Simulation summary

SrLaAs2O8 in I-4, no. 82, Pb incorporated on the As sublattice (Pb_As) (site 1 of 2), site fraction 1/4 by HSE06 -> density of states within about 0.4 eV of the Fermi level 0.512 states/eV per atom
Mn3Ge in Pm-3n by HSE06 (remark: doubtful) -> shear modulus (Hill average) 49.99 GPa, Young's modulus (Hill average) 120.5 GPa, elastic constant C11 166.8 GPa, elastic constant C12 19.08 GPa, elastic constant C44 38.32 GPa, Poisson's ratio (Hill average) 0.206
HgZnSSe(110) surface in P2221, no. 17, 4.1 Å thick layer by HSE06 -> surface energy 0.17 J/m2
Ba2LaFeO6 in Fm-3m, no. 225 by MACE-MPA-0 (machine-learned potential) (remark: not the ground state) -> shear modulus (Hill average) 44.51 GPa, Young's modulus (Hill average) 117.0 GPa, elastic constant C11 176.5 GPa, elastic constant C12 68.83 GPa, elastic constant C44 39.18 GPa, Poisson's ratio (Hill average) 0.314